Computed values

We ran r2SCAN meta-GGA on a freestanding 1.07-nm-thick (001)-oriented thin film of titanium disilicide (TiSi2) (space group Fddd) (with a the shortest axis and c the longest, 5 atomic layers, with 5.1 O atoms/nm² adsorbed in an ordered layer on the top face) (remark: not checked against measurements; for the clean film: magnetic here, unlike the bulk, perhaps spuriously) and found that its E_ads per O atom (vs. ½ O2, negative = exothermic, ZPE excluded) is -3.67 eV.
When a free-standing 0.76 nm thick (110) film of Cu (space group Fm-3m) (6 atomic layers, with 5.5 O atoms/nm² adsorbed in an ordered layer on the top face) is calculated with RPBE on rescaled r²SCAN geometries (remark: not checked against measurements), the E_ads per O atom (vs. ½ O2, negative = exothermic, ZPE excluded) is -1.27 eV.
When a freestanding 0.76-nm-thick (100)-oriented thin film of elemental rhodium (Rh) (space group Fm-3m) (4 atomic layers, with 6.9 O atoms/nm² adsorbed in an ordered layer on the top face) is calculated with r2SCAN meta-GGA (remark: not checked against measurements; for the clean film: magnetic here, unlike the bulk, perhaps spuriously), the E_ads per O atom (vs. ½ O2, negative = exothermic, ZPE excluded) is -2.04 eV.
We ran RPBE on rescaled r²SCAN geometries on a freestanding 1.29-nm-thick (100)-oriented thin film of nickel monoaluminide (NiAl) (space group Pm-3m) (9 atomic layers, both faces Al-terminated, with 6.1 O atoms/nm² adsorbed in an ordered layer on the top face) (remark: not checked against measurements) and found that its E_ads per O atom (vs. ½ O2, negative = exothermic, ZPE excluded) is -3.53 eV.
We ran r2SCAN meta-GGA on a freestanding 3.11-nm-thick (111)-oriented thin film of iridium (Ir) (space group Fm-3m) (14 atomic layers, with 7.8 O atoms/nm² adsorbed in an ordered layer on the top face) (remark: not checked against measurements) and found that its E_ads per O atom (vs. ½ O2, negative = exothermic, ZPE excluded) is -1.70 eV.
When a freestanding 1.17-nm-thick (10-10)-oriented thin film of elemental ruthenium (Ru) (space group P63/mmc) (10 atomic layers, both faces Ru-terminated and cut 0.78 Å above the next layer, with 8.7 O atoms/nm² adsorbed in an ordered layer on the top face) is calculated with r2SCAN meta-GGA (remark: not checked against measurements; magnetic here, unlike the bulk, perhaps spuriously), the E_ads per O atom (vs. ½ O2, negative = exothermic, ZPE excluded) is -2.63 eV.
When a freestanding 1.02-nm-thick (100)-oriented thin film of scandium trialuminide (Al3Sc) (space group Pm-3m) (5 atomic layers, both faces Al-terminated, with 6 O atoms/nm² adsorbed in an ordered layer on the top face) is calculated with RPBE on rescaled r²SCAN geometries (remark: not checked against measurements), the E_ads per O atom (vs. ½ O2, negative = exothermic, ZPE excluded) is -3.55 eV.